Simulation summary

[r2SCAN+rVV10] BaSr2PbBr8 (space group Pmmm): electron effective mass for density of states calculations = 1.8 m_e, conduction-band effective DOS at room temperature = 6.3e+19 cm^-3, ΔE to next CB = 0.19 eV, effective hole mass = 1.0 m_e, density-of-states mass md* for holes = 3.3 m_e, hole effective density of states (Nv) at room temperature = 1.5e+20 cm^-3
[r2SCAN+rVV10] CsGdBeTe₃ (space group Cmcm, #63): electron effective mass for density of states calculations = 0.86 m_e, conduction-band effective DOS at room temperature = 2e+19 cm^-3, ΔE to next CB (same spin) = 0.12 eV, effective hole mass = 0.52 m_e, density-of-states mass md* for holes = 0.98 m_e, hole effective density of states (Nv) at room temperature = 2.4e+19 cm^-3
[r2SCAN+rVV10] Na₂Ag₂ThTe₄ (space group C2/m, #12): electron effective mass for density of states calculations = 0.65 m_e, conduction-band effective DOS at room temperature = 1.3e+19 cm^-3, ΔE to next CB = 0.93 eV, effective hole mass = 0.51 m_e, density-of-states mass md* for holes = 0.86 m_e, hole effective density of states (Nv) at room temperature = 2e+19 cm^-3
[r2SCAN+rVV10] C₆H₈N₂O₂ (space group P-1, #2): electron effective mass for density of states calculations = 7.9 m_e, conduction-band effective DOS at room temperature = 5.6e+20 cm^-3, ΔE to next CB = 0.03 eV, effective hole mass = 4.3 m_e, density-of-states mass md* for holes = 5.2 m_e, hole effective density of states (Nv) at room temperature = 3e+20 cm^-3
[r2SCAN+rVV10] C₂₆H₃₀O₁₀ (space group P-1, #2): electron effective mass for density of states calculations = 7.2 m_e, conduction-band effective DOS at room temperature = 4.8e+20 cm^-3, ΔE to next CB = 0.15 eV, effective hole mass = 6.9 m_e, density-of-states mass md* for holes = 8.7 m_e, hole effective density of states (Nv) at room temperature = 6.5e+20 cm^-3
[r2SCAN meta-GGA] Zn₂InPN₄ (space group Pmn2₁, #31): electron effective mass for density of states calculations = 0.27 m_e, conduction-band effective DOS at room temperature = 3.5e+18 cm^-3, ΔE to next CB = 1.74 eV, effective hole mass = 1.2 m_e, density-of-states mass md* for holes = 2.1 m_e, hole effective density of states (Nv) at room temperature = 7.6e+19 cm^-3
[r2SCAN+rVV10] CsUS₃ (space group P6₃/mmc, #194): electron effective mass for density of states calculations = 20 m_e, conduction-band effective DOS at room temperature = 2.2e+21 cm^-3, ΔE to next CB (same spin) = 0.30 eV, density-of-states mass md* for holes = 19 m_e, hole effective density of states (Nv) at room temperature = 2.1e+21 cm^-3, separation of the two highest valence bands in the VBM spin channel = 0.11 eV
[r2SCAN meta-GGA] Lu₂O₂S (space group P-3m1, #164): electron effective mass for density of states calculations = 1.2 m_e, conduction-band effective DOS at room temperature = 3.1e+19 cm^-3, ΔE to next CB = 1.48 eV, effective hole mass = 0.98 m_e, density-of-states mass md* for holes = 2.9 m_e, hole effective density of states (Nv) at room temperature = 1.3e+20 cm^-3